First-principles data

GaAlN$_{2}$ [P3m1], (11$\bar{2}$0) slab, 7.8 Å film | DFT (LDA) | electron affinity (EA): 3.74 eV
Li3N-type trisodium nitride | DFT (PBEsol) | length of lattice vector a: 4.429 angstrom | lattice constant c: 4.719 angstrom
Fe$_{2}$CoNi [P4/mmm], (110) slab, 6.2 Å film | revPBE | electron work function: 4.46 eV
Al2GaP2As [Imm2], (010) surface, 17.6 Å film | HSE06@PBE | ionisation energy: 5.73 eV
Zr$_{4}$AlPb [P$\bar{6}$m2], Sc$_{Zr}$ (next to 2 Al, 3 Pb and 6 Zr), 1 in 24 | DFT (PBEsol) | energy of substitution: -0.16 eV
LiAgCl2 [R-3m], (11-20) surface, 5.6 Å film | DFT (PBE) | ionisation energy: 5.29 eV
NaFeAs (sodium iron arsenide), (100)-oriented film, about 14 Å thick (on the ordered crystal's own axes) | DFT (PBEsol) (remark: doubtful: the cells may be in different spin or electronic states, so their differences needn't come from the stated change) | electron work function: 3.36 eV
C15 HfNi$_{2}$ [Fd$\bar{3}$m], Pt$_{Ni}$, 1 in 16 | SevenNet-l3i5 (machine-learned potential) | energy of substitution: -0.69 eV
TiIrSi$_{2}$ [Pmc2$_{1}$] | DFT (PBE) | calculated bandgap: 0.00 eV
PtNiSi$_{2}$ [Pmn2$_{1}$] | DFT (PBEsol) | ΔE$_{f}$: -0.65 eV/atom
YSc$_{2}$Ga$_{2}$N$_{5}$ [R$\bar{3}$m], neutral Y$_{Sc}$, 30-atom cell | hybrid DFT (HSE06) | calculated largest gap near E$_{F}$: 2.098 eV | calculated E$_{gap}$ (HOMO-LUMO): 2.098 eV
Tl$_{2}$Ti$_{2}$AsPSe$_{10}$ [Cm], 2D slab, 2 layers | DFT (LDA) | electron affinity (EA): 5.10 eV
In$_{5}$AsSb$_{4}$ [I$\bar{4}$m2] | DFT (PBE) | single-crystal elastic constant C44: 25.88 GPa | Poisson's ratio from the Hill-averaged bulk and shear moduli: 0.279 | empirical Vickers hardness estimate: 3.010 GPa | polycrystalline P-wave velocity: 3.480 km/s | v$_{t}$ (polycrystal): 1.926 km/s | elastic-constant Debye temperature T$_{D}$: 195.1 K
Cd$_{4}$S$_{3}$Te [R$\bar{3}$m] | DFT (PBEsol) (remark: doubtful) | density of electronic states g(E) within roughly 0.4 eV on either side of the Fermi level: 0.165 states/eV per atom
Pt$_{3}$Ge [C2/m], (010) slab, 3.9 Å film | PET-MAD-S 1.6 (machine-learned potential) | γ$_{surf}$: 1.78 J/m^2
Ni$_{2}$GeSi [P2$_{1}$], (001) slab, 13.8 Å film | DFT (PBEsol) | γ$_{surf}$: 0.96 J/m^2